SnCr2K2S6 [C2/m, no. 12] by r²SCAN shifted to the HSE06 gap → refractive index at 589 nm (perpendicular to the ab plane) 2.37, refractive index at 589 nm (along b) 2.80, refractive index at 589 nm (along a) 2.80
AsSeBr [P21/m, no. 11] by r²SCAN+rVV10 shifted to the HSE06 gap → refractive index at 589 nm (at 30° from c) 3.37, refractive index at 589 nm (at 29° from a) 3.92, refractive index at 589 nm (along b) 4.34
HfInCuSe3 [Cmcm, no. 63] by r²SCAN shifted to the HSE06 gap → refractive index at 589 nm (along a) 3.81, refractive index at 589 nm (along b) 3.63, refractive index at 589 nm (along c) 4.25
Y3UO7 [Cmcm] by r²SCAN+U shifted to the HSE06 gap → refractive index at 589 nm (along a) 2.08, refractive index at 589 nm (along b) 2.06, refractive index at 589 nm (along c) 2.00
ZnSO4 [I-4] by r²SCAN shifted to the HSE06 gap → refractive index at 589 nm (across c) 1.55, refractive index at 589 nm (along c) 1.54; vs experimental value: ZnSO4 (Pnma): refractive index 1.658 (298 K)
K2B4O5(OH)4·H2O [P-1, no. 2] by r²SCAN shifted to the HSE06 gap → refractive index at 589 nm (at 52° from a) 1.49, refractive index at 589 nm (at 28° from c) 1.51, refractive index at 589 nm (at 44° from a) 1.54
YbCaCs2Sb2 [P-4m2, no. 115] by r²SCAN+rVV10 shifted to the HSE06 gap → refractive index at 589 nm (across c) 2.63, refractive index at 589 nm (along c) 2.61
chromium tetrafluoride [C2/c, no. 15] by r²SCAN+U+rVV10 shifted to the HSE06 gap → refractive index at 589 nm (along c) 1.63, refractive index at 589 nm (along b) 1.80, refractive index at 589 nm (perpendicular to the bc plane) 1.83
guanine (C5H5N5O) [P21/c] by r²SCAN+rVV10 shifted to the HSE06 gap → refractive index at 589 nm (at 24° from a) 1.52, refractive index at 589 nm (at 17° from c) 2.09, refractive index at 589 nm (along b) 2.13
TiCs2I2Br4 [I4/mmm, no. 139] by r²SCAN+rVV10 shifted to the HSE06 gap → refractive index at 589 nm (across c) 2.38, refractive index at 589 nm (along c) 2.59
MnCa5Cl12 [C2/m, no. 12] by r²SCAN+U+rVV10 shifted to the HSE06 gap → refractive index at 589 nm (perpendicular to the ab plane) 1.68, refractive index at 589 nm (along a) 1.73, refractive index at 589 nm (along b) 1.73
Ba2PuO5 [C2/c] by r²SCAN shifted to the HSE06 gap → refractive index at 589 nm (at 5° from c) 2.05, refractive index at 589 nm (at 4° from b) 2.07, refractive index at 589 nm (nearly perpendicular to the bc plane) 2.09
AgCrSnS3 [Cmcm] by r²SCAN shifted to the HSE06 gap → refractive index at 589 nm (along a) 2.79, refractive index at 589 nm (along b) 3.58, refractive index at 589 nm (along c) 3.52
LaSeF [P-6m2] by r²SCAN shifted to the HSE06 gap → refractive index at 589 nm (across c) 2.54, refractive index at 589 nm (along c) 2.62
V4GdEu3O16 [C222, no. 21] by r²SCAN shifted to the HSE06 gap → refractive index at 589 nm (along a) 2.11, refractive index at 589 nm (along b) 1.94, refractive index at 589 nm (along c) 1.92
C28H28Br2N2O12 [P-1] by r²SCAN+rVV10 shifted to the HSE06 gap → refractive index at 589 nm (at 7° from a) 1.57, refractive index at 589 nm (nearly perpendicular to the ac plane) 1.91, refractive index at 589 nm (at 13° from c) 2.18